Calculated properties

When Zr3Zn (Pm-3n) is calculated with r2SCAN (remark: metallic, and in good metals electrons carry most of the heat), the electronic thermal conductivity by Wiedemann Franz at 300 K is 16 W/(m K), the bulk over shear modulus is 1.83, the longitudinal sound speed is 5.02 km/s, the transverse sound speed is 2.82 km/s, the mean sound speed is 3.14 km/s, the Debye temperature is 341 K and the minimum lattice thermal conductivity is 0.79 W/(m K).
We ran r2SCAN+U+rVV10 on CsBiVI6 (P312) and found that its nearest neighbours (V–I) is 2.87 Å, its nearest neighbours (Bi–I) is 3.08 Å and its nearest neighbours (Cs–I) is 3.77 Å.
We ran r2SCAN+U on KIn2WF8 (C2/m) and found that its energy above hull is 175 meV/atom and its density is 4.82 g/cm³.
We ran r2SCAN on Tl2Ra3O6 (I4/mmm) and found that its volume is 19.5 Å³ per atom.
When Cs3Ce2BiTe6 (C2/m) is calculated with r2SCAN+rVV10 shifted to the HSE06 gap, the onset of direct absorption at 1 per μm is 3.85 eV, the computed onset above band gap is 1.16 eV, the onset of direct absorption at 10 per μm is 4.04 eV, the direct absorption at 589 nm is 0.00 per μm and the efficiency of an ideal solar cell 0.5 μm thick by direct absorption is 1.3 %.
We ran r2SCAN on Ti6O2N (P-31m) and found that its plasma frequency is 2.70 eV, its rms Fermi velocity is 2.23 ×10⁵ m/s, its resistivity times mean free path is 15.9 ×10⁻¹⁶ Ω m², its lowest plasma frequency is 2.66 eV, its highest plasma frequency is 2.78 eV and its resistivity times mean free path along best axis is 14.8 ×10⁻¹⁶ Ω m².
When Rb4Sn3Cl10 (I4/mmm) is calculated with r2SCAN+rVV10, the distance to the next valence band is 0.49 eV.
We ran r2SCAN+rVV10 on C8H9NO3 (P-1) and found that its field gradient Vzz (N) is -7.15 ×10²¹ V/m², its field gradient's asymmetry (N) is 0.42, its quadrupole coupling size (N) is 3.53 MHz and its highest NQR line (N) is 3.02 MHz.